Computed values

When Ga3AsSb2 (P3m1) (+1% biaxial strain in the (0001) plane) is calculated with MS2 (remark: doubtful), the electronic DOS in a window of about ±0.2 eV centered on the Fermi energy is 0.024 states/eV per atom.

We ran PW91 on PbGe₉ (C2) and found that its calculated band gap is 0.00 eV.

When LaY₂ScO₆ (R3) (+2% uniaxial strain along [11-20], other dimensions held) is calculated with LDA, the E(ε) − E(0) is 4.904 meV atom⁻¹ and the applied uniaxial stress (σ > 0 for tension) is 5.739 GPa.

When Mg2AgBiO4 (Pmc21) is calculated with MACE-MPA-0 (machine-learned potential), the G_Hill is 22.43 GPa, the modulus of elasticity (Hill average) is 61.88 GPa, the Voigt-Reuss-Hill Poisson ratio ν_VRH is 0.379, the longitudinal sound velocity vl (polycrystalline) is 4.261 km s⁻¹, the polycrystalline transverse sound velocity is 1.880 km s⁻¹ and the Debye characteristic temperature from elastic data is 261.9 K.

When ordered Sn₀.₂₅Si₀.₂₅Ge₀.₅ (P4̄m2) is calculated with PET-OMAD-S (machine-learned potential), the G_Hill is 28.41 GPa, the modulus of elasticity (Hill average) is 73.58 GPa, the elastic stiffness constant C11 is 103.9 GPa, the elastic stiffness constant C12 is 30.37 GPa, the elastic stiffness constant C13 is 45.90 GPa and the elastic stiffness constant C33 is 85.98 GPa.

We ran LDA on CdCuPF (P-6m2) and found that its electronic DOS in a window of about ±0.2 eV centered on the Fermi energy is 0.244 states/eV per atom and its average Fermi velocity is 6.786 10⁵ m/s.

When MnNiAs₂ (P3̄m1) (-3.6% biaxial strain in the (0001) plane) is calculated with PBE (remark: not the ground state), the atomic volume is 14.5 Å³/atom.

When delafossite LaCuO₂ (+1.5% biaxial strain in the (0001) plane) is calculated with r2SCAN, the calculated Eg^dir is 2.644 eV.

When β1-trinickel silicide (at 5 GPa) is calculated with GFN1-xTB (tight binding), the atomic volume is 11.8 Å³/atom.

When a sheet of BaPbSn2F8 (+1.5% biaxial strain in its plane) is calculated with PET-MAD-S 1.6+D3(BJ) (machine-learned potential), the E(ε) − E(0) is 2.469 meV atom⁻¹ and the average in-plane stress σ2D (+ tensile, − compressive) is 0.937 N/m.

When Sr₂ZnS₃ (Pnma) (+2.4% biaxial strain in the (001) plane, other dimensions held) is calculated with AM05, the calculated Eg^dir is 2.349 eV.

When MnPtTe2 (Pmma) (-1% uniaxial strain along [100]) is calculated with r2SCAN (remark: doubtful: it relaxed to a cell whose proportions differ from the given one's by over 8%), the magnetic moment per atom is 1.05 Bohr magnetons per atom.